DFT results

## a-SiAlZrON (22.3 at.% Si, 10.4 at.% Al, 7.2 at.% Zr, 31.3 at.% O and 28.9 at.% N)
r2SCAN results
remark: a learned potential made the glass
static relative permittivity: 10.478

## amorphous titanium lead oxide (Ti₀.₈Pb₀.₂O₁.₈)
r2SCAN+rVV10 results
remark: a learned potential made the glass
mass per unit volume: 5.07 g/cm³